First-principles data

BiTaTeO6 (Pna2_1, #33); hybrid DFT (HSE06); computed lowest direct bandgap 4.22 eV
LiCuO2 (I4_1/amd, #141); r²SCAN+U; mean linear CTE at 300 K (r2SCAN+U, full QHA) 17.6 ppm/K; absolute ratio of negative- to positive-Grüneisen mode contributions to thermal expansion at 300 K, calculated with r²SCAN+U 0.00 %